First-principles data

Ge2As2Te5 (P-3m1) / rev-vdW-DF2 / magnetization M 0.00 μB/atom
Pd3AuPb2Bi2 (Cm) / DFT-r2SCAN / magnetization M 0.00 μB/atom
BaTaSe3 (P63/mmc) / r²SCAN+rVV10 / magnetization M 0.00 μB/atom
Ba3CuGa2 (C2/c) / DFT-PBEsol / magnetization M 0.00 μB/atom
Y3BiRu4O14 (R-3m) / DFT-r2SCAN / magnetization M 0.00 μB/atom
Q-phase NaNbO3 / DFT-r2SCAN / magnetization M 0.00 μB/atom
Ta2Ru3Cd (P4/mmm) / DFT-r2SCAN / magnetization M 0.00 μB/atom
CsLi2P (Pmmn) / DFT-r2SCAN / magnetization M 0.00 μB/atom
AsTe5 (Cmmm) / r²SCAN+rVV10 / magnetization M 0.00 μB/atom
CsCl-type LiPd (Pm-3m) / DFT-PBEsol / magnetization M 0.00 μB/atom
Sc5Se4 (I4/m) / r²SCAN+rVV10 (remark: the magnetic order is undecided) / magnetization M 0.00 μB/atom
Sn4SbSe7 (Cm) / r²SCAN+rVV10 / magnetization M 0.00 μB/atom
Fe4Ni15As (P4/mmm) / DFT-r2SCAN (remark: the magnetic order is undecided) / magnetization M 1.13 μB/atom
Bi3TaO7 (C2221) / DFT-r2SCAN / magnetization M 0.00 μB/atom
Ca7MgV8O16 (C2/m) / DFT-r2SCAN / magnetization M 0.00 μB/atom
AgCr3O8 (C2/m) / DFT-r2SCAN / magnetization M 0.00 μB/atom
Pt2Sn (I4/mmm) / DFT-r2SCAN / magnetization M 0.00 μB/atom
Ca3Al3N5 (P-1) / DFT-HSE06 / magnetization M 0.00 μB/atom
Mg2TiO4 (P4122) / DFT-HSE06 / magnetization M 0.00 μB/atom
Rh18Zn10AlB8 (P4/mbm) / DFT-r2SCAN / magnetization M 0.00 μB/atom
BaTa6O16 (Amm2) / DFT-HSE06 / magnetization M 0.00 μB/atom
CaPt3P (P4/nmm) / DFT-r2SCAN / magnetization M 0.00 μB/atom
WGe2 (I4/mmm) / DFT-r2SCAN / magnetization M 0.00 μB/atom
Pr4SbTe3 (I4/mmm) / r²SCAN+rVV10 (remark: 4f moments left out) / magnetization M 0.00 μB/atom
Ba8Ca7La8Bi8ZnO48 (C2/m) / DFT-HSE06 / magnetization M 0.00 μB/atom
monoclinic In2Ge2O7 / PBE0 / magnetization M 0.00 μB/atom
Ba5CaMo4O18 (C2) / DFT-HSE06 / magnetization M 0.00 μB/atom
BaAl2O(BO3)2 (R32) / DFT-HSE06 / magnetization M 0.00 μB/atom
Mg3In (R-3m) / r²SCAN+rVV10 / magnetization M 0.00 μB/atom
Ba24NiHf5O36 (P-3) / DFT-r2SCAN / magnetization M 0.00 μB/atom
B2 VTc / revTPSS / magnetization M 0.00 μB/atom
La4PtSe3 (Cmmm) / r²SCAN+rVV10 / magnetization M 0.00 μB/atom